Computed values

Fe4MnZnO8 (F-43m) by r2SCAN meta-GGA → depth of absorption at 30.4 nm by TDDFT 14.5 nm, depth of absorption at 58.4 nm by TDDFT 7.7 nm, reflectance at 30.4 nm by TDDFT 1.27 %, reflectance at 58.4 nm by TDDFT 11.4 %
TiSi (Fm-3m) by r2SCAN meta-GGA → depth of absorption at 30.4 nm by TDDFT 12.5 nm, depth of absorption at 58.4 nm by TDDFT 59.4 nm, reflectance at 30.4 nm by TDDFT 0.92 %, reflectance at 58.4 nm by TDDFT 7 %